Simulation summary

- monoclinic hafnium oxide (space group P2$_1$/c), Rh interstitial defect ($\mathrm{Rh_{i}}$), charge +1, atom: Hf with 7 O at 2.08 to 2.24 Å and 1 Rh at 2.51 Å, 2.5 Å from the defect: r2SCAN ΔSCF (remark: such values missed their lab check, which had only other elements; the frozen core may make Hf's shifts 10 to 20% too large) core-level Hf 4f binding-energy shift (relative to the perfect crystal) -0.02 eV, initial-state part of the Hf 4f shift (relative to the perfect crystal) 0.19 eV, final-state (screening) part of the Hf 4f shift (relative to the perfect crystal) -0.21 eV
- amorphous HfO$_2$ on an amorphous SiO$_2$ substrate (structural model 2), Hf atom (bonded to 6 O at 1.97 to 2.15 Å; 4.0 Å into the amorphous HfO2 from the interface) in a stack: r2SCAN ΔSCF on HSE06 geometries (remark: atoms' shifts narrowly missed their lab check; one small model of the interface; the frozen core made Hf's shifts 21% too large in test molecules) core-level Hf 4f binding-energy shift (relative to the mean line inside the amorphous HfO2) -0.32 eV